Calculated properties

Q: What does PET-MAD (a learned potential) give for Si migration via Si³⁺–O–Si⁴⁺ at the Si(110)/SiO₂ interface (model C, crossing 34, Si–O–Si bond angle 156°) under -4.0% strain?
A: The defect formation energy relative to the atom in c-Si is 4.94 eV and the energy barrier for the hop is 0.527 eV.

Task: estimate the PET-MAD (a learned potential) result for thallium hopping along O-Si⁴⁺-O at the -1.2%-strained Si(110)/SiO₂ interface (model A, around site 40, Si-O-Si bond angles of 160° and 117°).
Answer: defect formation energy relative to the atom in c-Si 3.75 eV and reaction energy of the hop 1.01 eV

Task: estimate the HSE06 (VASP, on relaxed structures) result for C diffusion via the Si²⁺-O-Si⁴⁺ pathway (across 26, ∠Si-O-Si = 159°) at the rough SiO₂/Si(001) interface.
Answer: defect formation energy relative to the atom in c-Si 4.10 eV, reaction energy of the hop -0.261 eV and energy barrier for the hop 0.0353 eV

Task: estimate the PET-MAD (a learned potential) result for Ge hopping along Si³⁺-O-Ge(for Si⁴⁺) at a Si(110)/SiO2 interface, model C (across 13: Si-O-Si 136°) at -11.0% strain.
Answer: defect formation energy relative to the atom in c-Si 0.247 eV and reaction energy of the hop 1.04 eV

Q: What does HSE06 give for sulfur diffusion along the Si²⁺-O-Si³⁺ bridge (site 12, bond angle 135°) in model A of the SiO₂/Si(111) interface?
A: The defect formation energy relative to the atom in c-Si is 0.862 eV, the reaction energy of the hop is 0.238 eV and the energy barrier for the hop is 0.997 eV.

Task: estimate the HSE06 (CP2K, on a learned potential's structure, spin orbit: False) result for As hopping along Ge(for Si³⁺)-O-Si⁴⁺ at a Si(111)/SiO2 interface, model A (across 25: Si-O-Si 142°) at -5.0% strain.
Answer: defect formation energy relative to the atom in c-Si 1.83 eV and reaction energy of the hop 1.48 eV

Q: What does HSE06 give for P diffusing along the O-Si(IV)-O linkage in vitreous SiO₂ (model A, around site 79, Si-O-Si bridging angles 137° and 138°)?
A: The defect formation energy relative to the atom in c-Si is 2.69 eV, the reaction energy of the hop is -0.0375 eV and the energy barrier for the hop is 1.47 eV.

Q: What does PET-MAD (a learned potential) give for B migration along Si¹⁺–O–Si⁴⁺ at the Si(110)/SiO₂ interface (model A, crossing 34, Si–O–Si angle 164°) under +0.7% strain?
A: The defect formation energy relative to the atom in c-Si is 1.30 eV and the reaction energy of the hop is 0.999 eV.

Q: What does PET-MAD (a learned potential) give for C hopping along NH(for O)-Si⁴⁺-O at a Si(110)/SiO2 interface, model A (around 8: Si-O-Si 129° and 153°)?
A: The defect formation energy relative to the atom in c-Si is 2.95 eV and the reaction energy of the hop is 1.31 eV.

Task: estimate the PET-MAD (a learned potential) result for the interfacial O-Si⁴⁺-O hop of As in Si(001)/SiO₂ (rough interface, site 27, θ(Si-O-Si) = 156°, 132°).
Answer: defect formation energy relative to the atom in c-Si 4.02 eV and energy barrier for the hop 1.31 eV